Calculated properties

[DD-RSH-CAM] ordered Sc0.5In0.5N in R-3m, No. 166: calculated min. direct gap = 3.534 eV
[r2SCAN0] ordered ZnS0.5Se0.5 in P-4m2, No. 115, at 3 GPa: calculated min. direct gap = 3.848 eV
[HISS] CsK2TlCl4 in P2/m: calculated min. direct gap = 5.556 eV, isotropic shear modulus μ (Hill approximation) = 8.39 GPa, VRH Young's modulus = 21.63 GPa, Hill-averaged Poisson ratio = 0.290, vL (polycrystal) = 2.914 km s⁻¹, aggregate shear-wave velocity VS = 1.585 km s⁻¹
[DFT-HSE06] ordered SrLaAgSe0.5S2.5 in Cm, No. 8: calculated min. direct gap = 2.016 eV